{"formula": "Ba-Cu-Zn compound BaCuZn2", "sg": "R-3m", "case": "neutral Cu interstitial, relative to the pure elements, supercell of 32 atoms", "xc": "r2SCAN", "formation energy [eV]": 0.4}
{"formula": "Sn3GeSi2N8", "sg": "R3m", "xc": "r²SCANh", "calculated maximum gap around the Fermi energy [eV]": 2.406, "calculated energy of the lowest unoccupied state relative to the highest occupied state [eV]": 2.406}